Compound; Space group; System; Theory; Remark; Result
La2PdCuGe2; P-6m2; on the lattice of La2NiCuGe2; GGA-PBEsol; -; "basal-plane resistivity due to electron-phonon scattering at 300 K 32.97 μΩ cm; phonon-induced electrical resistivity in the c direction at 300 K 496.8 μΩ cm; e-ph coupling constant 0.360; electron mean free path λ (300 K) 5.985 nm"
Cr2Rh; Fd-3m; -; GGA-PBEsol; -; ΔHf -0.03 eV atom⁻¹
Ti3C; R-3c; on the lattice of Ti3O; HSE06; -; lowest optical phonon frequency at Γ (imaginary shown as negative) -159.8 cm-1
Ba2Bi2O2S3; C2/m; -2.25% biaxial strain in the (100) plane; optB88-vdW; -; "ΔE vs. the undeformed cell 6.421 meV per atom; avg. in-plane stress (+ = tension) -1.844 GPa"
MgGeAs2; Pna21; -; SG4; -; volume 24.5 Å³/atom
Mg2GaSi; Amm2; -2.25% uniaxial strain along [100]; HSE06; -; "density of states within about 0.2 eV of the Fermi energy 0.157 states/eV per atom; average band velocity magnitude at EF 10.43 10⁵ m/s; ΔE vs. the undeformed cell 3.768 meV per atom; tension-positive uniaxial stress -2.898 GPa"
Ba3SrZn4O8; Pm; -; rigid-ion Morse (force field); -; "shear modulus (VRH average) 38.70 GPa; isotropic Young's modulus in the Voigt–Reuss–Hill (VRH) scheme 101.3 GPa; highest zone-center phonon frequency of the computed cell 769.0 cm-1; SrZnO2–BaZnO2 mixing energy (Pnma endmembers as reference) 5.142 meV per atom; isotropic Poisson ratio (VRH) 0.309; polycrystalline longitudinal sound velocity 4.793 km s⁻¹"
Hf2ZrS4Se2; P3m1; -; rVV10; -; volume 23.8 Å³/atom
FeNi5; Cmmm; -; GGA-PBEsol; without LO-TO splitting; highest optical phonon frequency at Γ 291 cm-1
Ca4Sc2Ga4O13; I-42m; -; r²SCAN; -; "calculated density 3.227 g/cm^3; average nearest-neighbour interatomic distance 1.945 angstrom; cell parameter a 9.176 angstrom; cell length c 9.009 angstrom; average nearest-neighbor distance around Sc (CN = 4) 1.969 angstrom; average nearest-neighbor distance around Ga (CN = 4) 1.843 angstrom"
Sr4Au4BiSb3; P-43m; -; r2SCAN+SOC; -; density of states within about 0.4 eV of the Fermi energy 0.118 states/eV per atom
B5N3Sb2; Imm2; -; HSE06; doubtful: it includes the strain energy of another functional's geometry; ΔHf 0.02 eV atom⁻¹
BeAgAuGeO4; I-4; -; LDA; -; density of states within about 0.4 eV of the Fermi energy 0.350 states/eV per atom
MgTa3B8; P6/mmm; -; GGA-PBEsol; -; "density of states within about 0.4 eV of the Fermi energy 0.242 states/eV per atom; shear modulus (VRH average) 199.1 GPa; isotropic Young's modulus in the Voigt–Reuss–Hill (VRH) scheme 471.6 GPa; elastic constant C11 599.1 GPa; elastic constant C12 83.99 GPa; elastic constant C13 124.6 GPa"
potassium metaniobate (KNbO3); P4mm; -; LDA (VWN); -; calculated energy gap 1.53 eV
PdZnAgCu; P4mm; -; r²SCAN; -; "density of states within about 0.2 eV of the Fermi energy 0.311 states/eV per atom; average band velocity magnitude at EF 8.238 10⁵ m/s; isotropically averaged Drude plasma energy 7.248 eV; Drude plasma frequency for light polarized in the basal plane 7.195 eV; ħω_p,c 7.353 eV; mean ρ0 × λ over crystal directions 9.215 10⁻¹⁶ Ω m²"
CsTaOI3Br; P1; -; rVV10; doubtful; conduction-band effective mass 1.13 m0
SrFeCoSi2; I-4m2; -; r²SCAN; -; ΔHf -0.34 eV atom⁻¹
TiSnS4; I-4; on the lattice of HfSnS4; HSE06; -; calculated direct gap Eg,dir 2.193 eV
Cs3RbAu2As2; Pm; -; vdW-DF-cx; -; calculated energy gap 0.84 eV
LiLa2RuO6; P21/c; -; PBEsol+SOC; not the ground state; magnetic moment per atom 0.30 μ_B/atom
Nb3W5; P4/mmm; -; LDA; -; density of states within about 0.2 eV of the Fermi energy 0.495 states/eV per atom
Na2CuTaS4; I-42m; -; PET-OMat-S (machine-learned potential); -; ΔHf -0.90 eV atom⁻¹
Si7C; Pmm2; -; SCAN; -; volume 17.2 Å³/atom